Computed values

Titanium-site copper (CuTi) in rutile (titanium(IV) oxide) (charge -1, spin 1, about D2h symmetry, nucleus: Ti with 6 O at 1.92 to 2.00 Å, 3.54 Å from the atom with the most spin, mean of 4 alike) was studied in r2SCAN on HSE06 geometries, where its net spin on the atom (in its Voronoi cell) equals 0.008 electrons.
Interstitial boron (B(i)) in cobalt metal (space group Fm-3m) (ferromagnetic, most stable site, B next to 6 Co, B taken from α-rhombohedral B) was studied in r2SCAN on rescaled RPBE geometries (remark: the same calculation in RPBE missed its lab check on heats of solution; this functional tends to overestimate metals' moments), where its solution energy (without zero-point energy) equals 1.32 eV.
Within r2SCAN+rVV10//rev-vdW-DF2, the reaction cyclo[CCH2CH2CH(O)CHCH2CH2CH]* → cyclo[CCH(O)CH2CH2CCHCH2CH2]* + H* on Rh(211) (remark: not checked against measurements; the slab's lower magnetic state isn't used) is found to have a reaction energy (each species adsorbed separately) of -0.56 eV.
Within r2SCAN+rVV10 on rescaled PBEsol geometries, the aluminum impurity atom on the (111) facet of copper (space group Fm-3m) (unreconstructed vicinal (332) surface, close-packed B-type steps (triangular microfacet), terrace width 11.7 Å, one Al per 7.6 Å of step length, relative to Al substituting for a surface Cu atom at the terrace center) (remark: not checked against measurements; sensitive to the k-mesh) is found to have a site energy (in place of a step-edge Cu atom) of 0.05 eV, a site energy (in place of a top-layer Cu atom at the step's foot) of 0.15 eV, a site energy (attached to the step as an adatom, with the extra Cu atom at the bulk's energy) of 0.54 eV and a site energy (as an adatom on the terrace, with the extra Cu atom at the bulk's energy) of 1.31 eV.
Aluminum-site iron (FeAl) in ordered Ga0.125Al0.875N (space group Cm) (ordered-alloy cell, site 2a, N coordination number 4, mean distance to these N atoms 1.90 Å, with elemental reference states as the atomic chemical potentials) was studied in HSE06 (remark: a hybrid suits this metal reservoir poorly; not checked against measurements), where its formation energy with Fermi level in mid gap equals 3.01 eV, its most stable charge with Fermi level in mid gap equals 0.00 e, its formation energy with Fermi level at valence band top (charge +1) equals 2.67 eV, its formation energy with Fermi level at valence band top (charge 0) equals 3.01 eV and its formation energy with Fermi level at valence band top (charge -1) equals 6.26 eV.
A surface Ru atom (bonded to 9 Ru, and to Zn of the adsorbate; level with the adsorbate-free surface's top heavy atom; one of 3 alike) beside reacted ZnMe2 (split into CH3Zn (on Ru) and CH3 (on Ru)) on bare (0001)-oriented ruthenium surface (surface concentration Γ = 0.99 nm⁻²) was studied in r2SCAN ΔSCF on r2SCAN+rVV10 geometries (remark: its lab check passed, but had no case like this; other products may be lower), where its core-level Ru 3d5/2 binding energy (from the Fermi level, calibrated to one measured line) equals 279.63 eV, its core-level Ru 3d5/2 binding-energy shift (relative to the substrate's own line) equals -0.37 eV, its initial-state part of the Ru 3d5/2 shift (relative to the substrate's own line) equals -0.30 eV and its final-state (screening) part of the Ru 3d5/2 shift (relative to the substrate's own line) equals -0.07 eV.
Within harmonic transition-state theory on RPBE//rev-vdW-DF2, decomposition of adsorbed Al(CH2CHCH2)(C2H5) to adsorbed Al(CH2CHCH2) and adsorbed C2H5 on Al/Rh-terminated RhAl(110) (remark: a bond is so stretched that an adsorbate may be little more than its pieces; the path may not begin at the reactant's pose) is found to have a log10 of the forward rate constant in s⁻¹ (200 °C) of 4.6, a log10 of the forward rate constant in s⁻¹ (300 °C) of 6.2 and a log10 of the forward rate constant in s⁻¹ (400 °C) of 7.3.
the splitting of a free IrOF molecule into neutral IrF and O fragments was studied in r2SCAN-D4//ωB97X-D3(BJ) (remark: not checked against measurements; includes a large, rough spin-orbit shift), where its bond dissociation energy at 0 K equals 6.05 eV.
Hafnium-site sodium (NaHf) in monoclinic hafnium(IV) oxide (space group P21/c) (spin-polarized, total moment 1 μB at charge state -2 and 0 μB at charge state -3) was studied in DD-r2SCAN (remark: one charge is never the lowest (negative U); such values missed their lab check), where its vertical emission energy if radiative (electron capture at charge -2) equals 3.02 eV and its vertical photoionization energy (electron release from charge -3) equals 5.99 eV.
the splitting of a free BBr3 molecule into neutral BBr2 and Br fragments was studied in CCSD(T)//ωB97X-D3(BJ) (remark: not checked against measurements), where its bond dissociation energy at 0 K equals 4.19 eV.
Within r2SCAN, Au on Si's site in 4H-SiC (space group P63mc) (on the hexagonal site of Si, net spin 2 μB at charge +1 and 3 μB at charge 0) is found to have a mass-weighted displacement ΔQ between the charge states (+1/0) of 0.54 amu^½ Å and a largest displacement of an atom between the charge states (+1/0) of 0.04 Å.
A surface Al atom (bonded to 6 Ni and 3 Al, and to F of the adsorbate; 0.1 Å above the adsorbate-free surface's top heavy atom) beside reacted WF6 (split into F5W (on Al and Ni) and F (on Al)) on bare NiAl(110) (coverage 1.08 per nm²) was studied in PBEsol ΔSCF on r2SCAN+rVV10 geometries (remark: its lab check passed, but had no case like this; other products may be lower), where its core-level Al 2p3/2 binding-energy shift (relative to the substrate's own line) equals 0.47 eV.
Within r2SCAN, a silicon self-interstitial (Si(i)) in β-trisilicon tetranitride (space group P63/m) (spin-polarized, total moment 0 μB at charge state 0 and 1 μB at charge state -1) (remark: the spin is unsure) is found to have a mass-weighted displacement ΔQ between the charge states (0/-1) of 4.14 amu^½ Å and a largest displacement of an atom between the charge states (0/-1) of 0.67 Å.
Within r2SCAN with HSE06 band edges, Co on Y's site in YAl3N4 (space group Cm) (an ordered alloy) (remark: a further charge may be stable; this method missed its lab check) is found to have a highest stable charge of 2 e and a lowest stable charge of -1 e.
Within rev-vdW-DF2, H2* dissociation to 2 H* on Mo(321) pre-covered with 7.2 C atoms/nm² (1.11 nm² surface supercell) (remark: this method missed its lab check on clean surfaces' barriers; the surface itself rearranges; the clean surface's value is doubtful) is found to have an energy of the transition state less that on the clean surface, both relative to the gas of -0.02 eV.
diffusion of the pair of substitutional Cr and a vacancy on Al sites in bulk corundum Al2O3 (in the -3 charge state) was studied in PBEsol (remark: not checked against measurements; no finite-size charge correction), where its migration barrier equals 2.92 eV.